Task: estimate the r2SCAN result for a Ga atom (neighbours O at 1.83, 1.83, 1.83 and 1.89 Å; nearest metal Zn at 2.82 Å; 3.97 Å from the defect) at interstitial H (charge +1; as a hydroxyl; nearest metals Zn at 2.2 Å, Zn at 2.4 Å, Ga at 2.4 Å, Zn at 2.5 Å and Zn at 2.5 Å) in amorphous oxide with a metal composition of In:Ga:Zn = 1:3:2 (remark: not checked against measurements; a learned potential made the glass; without the cell's charged background, about 0.2 eV higher per unit of positive charge; with the core hole its sign may differ).
Answer: Ga 1s binding energy shift without final-state effects, relative to the Ga average in the defect-free film 0.12 eV and initial-state Ga 1s core-level binding energy shift relative to the same atom in the defect-free structure 0.55 eV

Q: What does r2SCAN give for a Ga atom (bonded to 4 O; 3.17 Å from the defect) at an O vacancy holding one H (charge +1; as H on metal; the missing O was bonded to 3 In; nearest metals In at 2.1 Å, In at 2.1 Å, In at 2.1 Å, Ga at 3.5 Å and In at 3.8 Å) in amorphous oxide with a metal composition of In:Ga:Zn = 3:1:1 (remark: not checked against measurements; a learned potential made the glass; without the cell's charged background, about 0.2 eV higher per unit of positive charge; with the core hole its sign may differ)?
A: The Ga 1s binding energy shift without final-state effects, relative to the Ga average in the defect-free film is 0.14 eV and the initial-state Ga 1s core-level binding energy shift relative to the same atom in the defect-free structure is 0.03 eV.

Q: What does r2SCAN give for a Ga atom (bonded to 4 O; 3.98 Å from the defect) at an O vacancy (charge +2; the missing O was bonded to 1 In, 1 Ga and 2 Zn; nearest metals In at 2.2 Å, Ga at 2.4 Å, Zn at 2.4 Å, Zn at 2.5 Å and In at 3.6 Å) in amorphous InGaZnO4 (cooled at 270 K/ps) (remark: not checked against measurements; a learned potential made the glass; without the cell's charged background, about 0.2 eV higher per unit of positive charge; with the core hole its sign may differ)?
A: The Ga 1s binding energy shift without final-state effects, relative to the Ga average in the defect-free film is 0.18 eV and the initial-state Ga 1s core-level binding energy shift relative to the same atom in the defect-free structure is 0.15 eV.

Q: What does r2SCAN give for a Ga atom (neighbours O at 1.82, 1.85 and 1.88 Å; H at 1.59 Å; nearest metal Ga at 2.93 Å; 1.59 Å from the defect) at an O vacancy holding one H (charge +1; as H on metal; the missing O was bonded to 1 In, 1 Ga and 2 Zn; nearest metals Ga at 1.7 Å, In at 2.2 Å, Zn at 2.9 Å, Zn at 3.0 Å and Zn at 3.0 Å) in amorphous In-Ga-Zn oxide (In:Ga:Zn = 3:1:2) (remark: not checked against measurements; a learned potential made the glass; includes a lasting rearrangement of the glass; without the cell's charged background, about 0.2 eV higher per unit of positive charge; with the core hole its sign may differ)?
A: The Ga 1s binding energy shift without final-state effects, relative to the Ga average in the defect-free film is 0.43 eV and the initial-state Ga 1s core-level binding energy shift relative to the same atom in the defect-free structure is 0.38 eV.

Task: estimate the r2SCAN result for a Ga atom (bonded to 4 O; 2.40 Å from the defect) at interstitial H (charge -1; as a hydroxyl; nearest metals Ga at 2.4 Å, Ga at 2.6 Å, Zn at 2.6 Å, In at 2.7 Å and In at 2.8 Å) in amorphous oxide with a metal composition of In:Ga:Zn = 5:1:3 (remark: not checked against measurements; a learned potential made the glass; it may ionize in a larger cell; metals trap two of the electrons, and in HSE06 such forms are almost never as stable as charge +1; includes a lasting rearrangement of the glass; without the cell's charged background, about 0.2 eV higher per unit of positive charge; with the core hole its sign may differ).
Answer: Ga 1s binding energy shift without final-state effects, relative to the Ga average in the defect-free film -0.01 eV and initial-state Ga 1s core-level binding energy shift relative to the same atom in the defect-free structure 0.04 eV

Q: What does r2SCAN give for a Ga atom (neighbours O at 1.80, 1.83 and 1.86 Å; H at 1.70 Å; nearest metal Ga at 3.18 Å; 1.7 Å from the defect) at an O vacancy holding two H (charge +2; as one H on metal and a hydroxyl; the missing O was bonded to 1 In and 2 Ga; nearest metals Ga at 1.8 Å, Ga at 1.9 Å, In at 2.4 Å, Ga at 3.4 Å and In at 3.8 Å) in amorphous In-Ga oxide (In:Ga = 1:1) (remark: not checked against measurements; a learned potential made the glass; without the cell's charged background, about 0.2 eV higher per unit of positive charge; with the core hole its sign may differ)?
A: The Ga 1s binding energy shift without final-state effects, relative to the Ga average in the defect-free film is 0.95 eV and the initial-state Ga 1s core-level binding energy shift relative to the same atom in the defect-free structure is 0.93 eV.

Task: estimate the r2SCAN result for a Ga atom (bonded to 4 O; 3.58 Å from the defect) at interstitial H (charge -1; as H on metal; nearest metals Zn at 1.7 Å, Zn at 1.8 Å, Ga at 2.5 Å, Zn at 3.1 Å and Ga at 3.3 Å) in amorphous gallium zinc oxide with an atomic Ga:Zn ratio of 1:1 (remark: not checked against measurements; a learned potential made the glass; usually not the lowest form at this charge; without the cell's charged background, about 0.2 eV higher per unit of positive charge; with the core hole its sign may differ).
Answer: Ga 1s binding energy shift without final-state effects, relative to the Ga average in the defect-free film 0.30 eV and initial-state Ga 1s core-level binding energy shift relative to the same atom in the defect-free structure -0.02 eV

Q: What does r2SCAN give for a Ga atom (bonded to 4 O; 2.37 Å from the defect) at interstitial H (charge -1; as a hydroxyl; nearest metals Ga at 2.4 Å, Zn at 2.5 Å, In at 2.6 Å, Zn at 2.7 Å and Ga at 3.1 Å) in amorphous oxide with a metal composition of In:Ga:Zn = 2:1:1 (remark: not checked against measurements; a learned potential made the glass; metals trap two of the electrons, and in HSE06 such forms are almost never as stable as charge +1; includes a lasting rearrangement of the glass; without the cell's charged background, about 0.2 eV higher per unit of positive charge; with the core hole its sign may differ)?
A: The Ga 1s binding energy shift without final-state effects, relative to the Ga average in the defect-free film is 0.01 eV and the initial-state Ga 1s core-level binding energy shift relative to the same atom in the defect-free structure is 0.15 eV.

Task: estimate the r2SCAN result for a Ga atom (bonded to 4 O; 3.45 Å from the defect) at interstitial H (charge -1; as H on metal; nearest metals Ga at 1.6 Å, Zn at 2.6 Å, Zn at 2.9 Å, Zn at 3.0 Å and Zn at 3.0 Å) in amorphous oxide with a metal composition of In:Ga:Zn = 1:1:4 (remark: not checked against measurements; a learned potential made the glass; usually not the lowest form at this charge; without the cell's charged background, about 0.2 eV higher per unit of positive charge; with the core hole its sign may differ).
Answer: Ga 1s binding energy shift without final-state effects, relative to the Ga average in the defect-free film 0.10 eV and initial-state Ga 1s core-level binding energy shift relative to the same atom in the defect-free structure 0.02 eV

Task: estimate the r2SCAN result for a Ga atom (bonded to 4 O; 2.36 Å from the defect) at interstitial H (charge +1; as a hydroxyl; nearest metals Ga at 2.4 Å, Zn at 2.4 Å, Zn at 2.4 Å, Zn at 2.7 Å and Zn at 2.9 Å) in amorphous gallium zinc oxide with an atomic Ga:Zn ratio of 1:2 (remark: not checked against measurements; a learned potential made the glass; includes a lasting rearrangement of the glass; without the cell's charged background, about 0.2 eV higher per unit of positive charge; with the core hole its sign may differ).
Answer: Ga 1s binding energy shift without final-state effects, relative to the Ga average in the defect-free film 0.09 eV and initial-state Ga 1s core-level binding energy shift relative to the same atom in the defect-free structure 0.19 eV

Q: What does r2SCAN give for a Ga atom (with a share of the trapped electrons; neighbours O at 1.85, 1.86 and 1.87 Å; nearest metal In at 2.48 Å; 4.38 Å from the defect) at interstitial H (charge -1; as a hydroxyl; nearest metals Ga at 2.3 Å, Ga at 2.4 Å, In at 2.6 Å, Ga at 2.8 Å and Ga at 3.0 Å) in amorphous indium gallium oxide with an atomic In:Ga ratio of 1:5 (remark: not checked against measurements; a learned potential made the glass; metals trap two of the electrons, and in HSE06 such forms are almost never as stable as charge +1; without the cell's charged background, about 0.2 eV higher per unit of positive charge; with the core hole its sign may differ)?
A: The Ga 1s binding energy shift without final-state effects, relative to the Ga average in the defect-free film is -0.18 eV and the initial-state Ga 1s core-level binding energy shift relative to the same atom in the defect-free structure is -0.26 eV.

Q: What does r2SCAN give for a Ga atom (neighbours O at 1.92, 1.97, 1.97, 2.00, 2.01 and 2.12 Å; nearest metal Ga at 2.89 Å; 3.63 Å from the defect) at interstitial H (charge +1; as a hydroxyl; nearest metals Ga at 2.4 Å, Ga at 2.5 Å, Ga at 2.8 Å, Ga at 3.3 Å and Ga at 3.3 Å) in Ga₂O₃ in the amorphous phase (remark: not checked against measurements; a learned potential made the glass; includes a lasting rearrangement of the glass; without the cell's charged background, about 0.2 eV higher per unit of positive charge; with the core hole its sign may differ)?
A: The Ga 1s binding energy shift without final-state effects, relative to the Ga average in the defect-free film is -0.43 eV and the initial-state Ga 1s core-level binding energy shift relative to the same atom in the defect-free structure is -0.45 eV.